{"compound": "RbPt2Te3", "space_group": "R-3m, rhombohedral", "method": "r²SCAN+rVV10", "heat of formation [eV per atom]": -0.65}